{"formula": "calcium lanthanum vanadium oxide CaLaV2O6", "sg": "Imm2", "xc": "r²SCAN", "largest local moment [μB]": 1.09, "net magnetization [T]": 0.00, "abs((N_↑ − N_↓)/(N_↑ + N_↓)) at E_F [%]": 0.0, "FM stabilisation energy against the most favourable competing order [meV per magnetic atom]": -22}
{"formula": "LiCaAs", "sg": "P-62m", "xc": "the RPA on formation and cohesion (on PBEsol's orbitals)", "E_f (RPA) [eV/atom]": -1.16, "E_coh (RPA) [eV/atom]": 3.09}
{"formula": "Ba1 C2 Cd1 O6", "sg": "R-3", "xc": "r2SCANh", "E_form [eV/atom]": -1.96}
{"formula": "Al2 Ca1 Sb1 Se4", "sg": "P-3m1", "xc": "r2SCAN+rVV10", "cell volume per atom [Å³/atom]": 27.0}